{"compound": "NiCuAl2", "space_group": "R3m", "method": "EAM (force field)", "remark": "doubtful: it relaxed to a cell whose proportions differ from the given one's by over 8%", "second-order elastic constant C44 [GPa]": 30.76, "Voigt-Reuss-Hill Poisson ratio ν_VRH": 0.336, "polycrystalline longitudinal elastic wave velocity v_l [km s⁻¹]": 4.826, "aggregate shear-wave velocity V_S [km s⁻¹]": 2.400, "Debye temperature from elastic constants [K]": 331.8}
{"compound": "ZrSiC₂", "space_group": "#156", "method": "PET-OMAD-S (machine-learned potential)", "second-order elastic constant C44 [GPa]": 20.15, "Voigt-Reuss-Hill Poisson ratio ν_VRH": 0.353}
{"compound": "Na₂Ag₂SeTe", "space_group": "#99", "method": "PET-MAD-S 1.6 (machine-learned potential)", "second-order elastic constant C44 [GPa]": 13.81, "Voigt-Reuss-Hill Poisson ratio ν_VRH": 0.316, "polycrystalline longitudinal elastic wave velocity v_l [km s⁻¹]": 3.153, "aggregate shear-wave velocity V_S [km s⁻¹]": 1.637, "Debye temperature from elastic constants [K]": 189.7}
{"compound": "ordered Hf₀.₂Zr₀.₈S₂", "space_group": "#166", "method": "MACE-MPA-0 (machine-learned potential)", "second-order elastic constant C44 [GPa]": 28.63, "Voigt-Reuss-Hill Poisson ratio ν_VRH": 0.221, "polycrystalline longitudinal elastic wave velocity v_l [km s⁻¹]": 5.629, "aggregate shear-wave velocity V_S [km s⁻¹]": 3.370, "Debye temperature from elastic constants [K]": 419.9}